Calculated properties

Formula	Space group	System	Method	Remark	Surface energy [J/m2]	experiment
B20 NiSi (001)	-	11.2 Å thin film	PBE	doubtful: it includes the strain energy of another functional's geometry	0.70	-
Co2PtNi2	R3m	(11-20) surface, 7.7 Å film	PBEsol	-	2.40	-
L12 MnNi₃ (111)	-	4.0 Å thin film	MACE-MPA-0 (machine-learned potential)	-	1.71	-
MgO	Fm-3m	(110) surface, 10.5 Å film	MACE-MPA-0 (machine-learned potential)	-	1.99	MgO (Fm-3m): surface energy = 1.2 J/m² (experimental)
NbRu₂Al (110)	P4/mmm, No. 123	8.7 Å thin film	LDA	-	2.58	-
ordered Ga₀.₅Al₀.₅N (100)	Pmn2₁, No. 31	6.3 Å thin film	LDA	doubtful: it includes the strain energy of another functional's geometry	2.25	-
HfZrTiN₃ (010)	Imm2, No. 44	6.7 Å thin film	PET-MAD-S 1.6 (machine-learned potential)	-	1.42	-
AlCu (101̄0)	R3̄m, No. 166	4.8 Å thin film	PBE+rVV10L	doubtful: it includes the strain energy of another functional's geometry	1.21	-
ordered Mg₀.₅Cd₀.₅Se (112̄0)	P3m1, No. 156	4.3 Å thin film	PET-OMat-S+D3(BJ) (machine-learned potential)	-	0.46	-
NaYAsBr (112̄0)	R3m, No. 160	12.4 Å thin film	LDA	-	0.79	-
beta-NaFeO2-type ZnGeN₂ (100)	-	5.5 Å thin film	optB88-vdW	doubtful: it includes the strain energy of another functional's geometry	1.62	-
B2 CoGa (110)	-	6.1 Å thin film	PBE	-	1.48	-
TiGeO₄ (010)	Cmmm, No. 65	6.5 Å thin film	PBE	-	0.58	-
C14 Laves phase KAu₂ (101̄0)	-	15.0 Å thin film	PBE	-	0.32	-
Pt₃Ni₄ (100)	C2/m, No. 12	10.7 Å thin film	MEAM (force field)	-	2.04	-
Sc₂GeHfO₇ (010)	Cm, No. 8	13.2 Å thin film	r²SCAN+rVV10	doubtful: it includes the strain energy of another functional's geometry	1.46	-